DFT results

| Crystal | Space group | Case | Theory | Remark | Result |
|---|---|---|---|---|---|
| orthorhombic La$_3$As$_2$S | Immm, #71 | - | DFT-r2SCAN | - | DOS near E$_F$ (about ±0.2 eV) 0.302 states/eV per atom |
| monoclinic Ni$_2$GaP(001) surface | P2$_1$/c, #14 | 7.8 Å film | DFT-PBEsol | - | DOS near E$_F$ (about ±0.2 eV) 0.529 states/eV per atom |
| cubic ZrCo$_2$Al | Fm$\bar{3}$m, #225 | - | DFT-PBEsol | - | DOS near E$_F$ (about ±0.2 eV) 0.482 states/eV per atom; Fermi-surface average of v$_F$ 3.313 10⁵ m/s; DOS spin polarization near E$_F$ 59.08 %; largest on-site spin moment 0.574 Bohr magnetons |
| Ti2AgAl3 | Cmmm | (010) surface, 6.2 Å film | v2-sregTM | - | DOS near E$_F$ (about ±0.2 eV) 1.012 states/eV per atom |
| Mg5In2Ga | I4/mmm | - | SOGGA | - | DOS near E$_F$ (about ±0.2 eV) 0.410 states/eV per atom |
| Mn5Ge | Cmmm | - | DFT-r2SCAN | doubtful | DOS near E$_F$ (about ±0.2 eV) 0.735 states/eV per atom; DOS spin polarization near E$_F$ 14.79 %; largest on-site spin moment 3.074 Bohr magnetons |
| tetragonal Sr$_2$Ca(110) surface | I4/mmm, #139 | 11.6 Å film | HSE12 | - | DOS near E$_F$ (about ±0.2 eV) 0.986 states/eV per atom |
| cubic HfRhNiSn(110) surface | F$\bar{4}$3m, #216 | 9.0 Å film | DFT-r2SCAN | - | DOS near E$_F$ (about ±0.2 eV) 0.657 states/eV per atom |
| monoclinic PtTe$_5$ | P2/m, #10 | - | HISS | - | DOS near E$_F$ (about ±0.2 eV) 0.096 states/eV per atom |
| cubic TiFeCoSn | F$\bar{4}$3m, #216 | - | SOGGA | - | DOS near E$_F$ (about ±0.2 eV) 0.574 states/eV per atom; Fermi-surface average of v$_F$ 2.357 10⁵ m/s; DOS spin polarization near E$_F$ 76.48 %; largest on-site spin moment 0.804 Bohr magnetons |
| K2BF6 | Cm | - | TM | - | DOS near E$_F$ (about ±0.2 eV) 0.466 states/eV per atom |
| Ba7GaBi2O2 | I4/mmm | (001) surface, 14.4 Å film | DFT-r2SCAN | - | DOS near E$_F$ (about ±0.2 eV) 0.600 states/eV per atom |
| tetragonal Rh$_5$InAl$_4$(101) surface | P4/mmm, #123 | 8.7 Å film | optB86b-vdW | - | DOS near E$_F$ (about ±0.2 eV) 0.411 states/eV per atom |
| Zr4RuRh | P4/mmm | (101) surface, 12.5 Å film | DFT-PBEsol | - | DOS near E$_F$ (about ±0.2 eV) 0.852 states/eV per atom |
| trigonal Ti$_3$TaGa$_2$C$_2$(11$\bar{2}$0) surface | P3m1, #156 | 7.6 Å film | DFT-PBEsol | - | DOS near E$_F$ (about ±0.2 eV) 0.669 states/eV per atom |
| tetragonal Ag$_8$In(001) surface | I4/mmm, #139 | 8.3 Å film | DFT-r2SCAN | - | DOS near E$_F$ (about ±0.2 eV) 0.356 states/eV per atom |
| CaNbRh$_2$ | - | (110) slab, about 9 Å thick (on the ordered crystal's own axes), with Sr for the outermost Ca | DFT-HSE06 | - | DOS near E$_F$ (about ±0.2 eV) 0.533 states/eV per atom |
| hexagonal Sc$_3$Zn$_4$Si$_2$(10$\bar{1}$0) surface | P$\bar{6}$2m, #189 | 16.7 Å film | DFT-r2SCAN | - | DOS near E$_F$ (about ±0.2 eV) 0.342 states/eV per atom |
| tetragonal CaPt$_2$AlGe(100) surface | P4/nmm, #129 | 8.2 Å film | DFT-r2SCAN | - | DOS near E$_F$ (about ±0.2 eV) 0.456 states/eV per atom |
| orthorhombic BaAsF(001) surface | Cmcm, #63 | 4.3 Å film | optPBE-vdW | - | DOS near E$_F$ (about ±0.2 eV) 1.025 states/eV per atom |
| orthorhombic ZrRhAs(010) surface | Pnma, #62 | 7.8 Å film | DFT-HSE06 | - | DOS near E$_F$ (about ±0.2 eV) 0.402 states/eV per atom |
| orthorhombic TiPdP(001) surface | Pnma, #62 | 7.3 Å film | DFT-r2SCAN | - | DOS near E$_F$ (about ±0.2 eV) 0.855 states/eV per atom |
| Au$_4$Ag$_5$In | - | (100) slab, about 7 Å thick (on the ordered crystal's own axes) | DFT-PBEsol | doubtful | DOS near E$_F$ (about ±0.2 eV) 0.230 states/eV per atom |
| BaPdSiGe2(100) | I4mm | 6.8 Å thick film | r²SCAN+SOC | doubtful | DOS near E$_F$ (about ±0.2 eV) 0.453 states/eV per atom |
| hexagonal HfTe(11$\bar{2}$0) surface | P$\bar{6}$m2, #187 | 9.2 Å film | DFT-r2SCAN | - | DOS near E$_F$ (about ±0.2 eV) 0.497 states/eV per atom |
| tetragonal TaMoN(110) surface | P4/nmm, #129 | 10.8 Å film | DFT-PBEsol | - | DOS near E$_F$ (about ±0.2 eV) 0.384 states/eV per atom |
| SrZrPt2 | P4/mmm | (110) surface, 4.8 Å film | HISS | - | DOS near E$_F$ (about ±0.2 eV) 0.453 states/eV per atom |
| tetragonal Mg$_3$HfPd$_4$(110) surface | P4/mmm, #123 | 6.9 Å film | WC | - | DOS near E$_F$ (about ±0.2 eV) 0.489 states/eV per atom |
| RuInO4 | P2/c | (001) surface, 5.2 Å film | DFT-PBEsol | not the ground state | DOS near E$_F$ (about ±0.2 eV) 0.409 states/eV per atom; DOS spin polarization near E$_F$ 56.55 %; largest on-site spin moment 0.480 Bohr magnetons |
| hexagonal titanium monoselenide (TiSe) | P$\bar{6}$m2, #187 | - | DFT-PBEsol | - | DOS near E$_F$ (about ±0.2 eV) 0.209 states/eV per atom; Fermi-surface average of v$_F$ 2.152 10⁵ m/s |
| monoclinic Fe$_2$Pt$_4$Pd$_3$ | C2/m, #12 | - | EV93 | - | DOS near E$_F$ (about ±0.2 eV) 0.849 states/eV per atom; DOS spin polarization near E$_F$ -31.79 %; largest on-site spin moment 3.245 Bohr magnetons |
| hexagonal YZr$_3$(0001) surface | P6$_3$/mmc, #194 | 5.2 Å film | DFT-PBEsol | - | DOS near E$_F$ (about ±0.2 eV) 1.570 states/eV per atom |